amorphous Sb35As20Ge10Se35
functional: r2SCAN+rVV10
remark: a learned potential made the glass
density: 5.230 g/cm³
Young's modulus: 24.2 GPa
mean coordination: 2.82
mean bond length: 2.618 Å
formation energy: -0.0483 eV/atom

amorphous Si43.5Al40.5Y16 oxide
functional: DFT (r2SCAN)
remark: a learned potential made the glass
formation energy: -3.132 eV/atom

amorphous 45.1ZrO2–22La2O3–32.9HfO2 (mol%)
functional: DFT (r2SCAN)
remark: a learned potential made the glass
static dielectric constant: 23.3

amorphous Si20Ga5S75
functional: a learned potential
density: 1.855 g/cm³
number density: 33.71 atoms/nm³
mean coordination: 2.518

amorphous 44.5Ta2O5–43.8TiO2–11.7Bi2O3 (mol%)
functional: r2SCAN with HSE06's shift
remark: a learned potential made the glass
computed Tauc gap: 4.23 eV
refractive index at 633 nm: 2.215

amorphous 43.8ZnO–31.2GeO2–20.8WO3–4.2In2O3 (mol%)
functional: r2SCAN+rVV10
remark: a learned potential made the glass
density: 5.580 g/cm³
Young's modulus: 65.9 GPa
mean coordination of the cations: 4.60
mean bond length: 1.914 Å
formation energy: -1.84 eV/atom

amorphous Si95Al5 oxynitride with 95% N
functional: DFT (r2SCAN)
remark: a learned potential made the glass
static dielectric constant: 9.05

amorphous 30.7Al2O3–27.2La2O3–17.5Ta2O5–24.6SiO2 (mol%)
functional: hybrid DFT (HSE06)
remark: a learned potential made the glass
computed gap with tail states: 5.34 eV

amorphous Ge16P15Se35Te34
functional: r2SCAN with HSE06's shift
remark: a learned potential made the glass
refractive index at 1550 nm: 3.359

amorphous Sb32Ga18Te50
functional: r2SCAN+rVV10
remark: a learned potential made the glass
density: 5.671 g/cm³
Young's modulus: 25.8 GPa
mean coordination: 2.95
mean bond length: 2.785 Å
formation energy: -0.113 eV/atom

amorphous SiO1.31N0.46
functional: DFT (r2SCAN)
remark: a learned potential made the glass
static dielectric constant: 4.79

amorphous Sb23Ge15Se62
functional: r2SCAN+rVV10
remark: a learned potential made the glass
density: 4.731 g/cm³
Young's modulus: 17.5 GPa
mean coordination: 2.55
mean bond length: 2.518 Å
formation energy: -0.200 eV/atom

amorphous Hf78Si17Al5 oxide
functional: r2SCAN+rVV10
remark: a learned potential made the glass
density: 8.032 g/cm³
Young's modulus: 139 GPa
mean coordination of the cations: 5.82
mean bond length: 2.034 Å
formation energy: -3.56 eV/atom

amorphous Zn52Ge30Ga12Al6 oxide
functional: r2SCAN with HSE06's shift
remark: a learned potential made the glass
refractive index at 633 nm: 1.879

amorphous Ag24Se76
functional: r2SCAN+rVV10
remark: a learned potential made the glass
density: 5.663 g/cm³
Young's modulus: 25.4 GPa
mean coordination: 3.41
mean bond length: 2.594 Å
formation energy: 0.0540 eV/atom

amorphous Ni50B34W10Ta6
functional: DFT (r2SCAN)
remark: a learned potential made the glass
density: 10.42 g/cm³
mean coordination: 11.4
mean bond length: 2.394 Å
formation energy: -0.149 eV/atom